Calculated properties

BaSrSbCl (R3m, no. 160) by rev-vdW-DF2 (remark: without LO-TO splitting) → top zone-centre optical mode 132 cm-1